[PET-OMat-S (machine-learned potential)] Zr₃HfN₄ [Pm3̄m]: bulk modulus = 244 GPa